Simulation summary

| crystal | space group | system | functional | CBM depth below vacuum [eV] |
|---|---|---|---|---|
| SrCu2SiS4 | No. 121 | (1 0 0) slab, 6.1 Å thick | PBEsol | 3.4 |
| CaCuAs | No. 109 | (1 1 0) slab, 4.3 Å thick | HSE06 | 3.6 |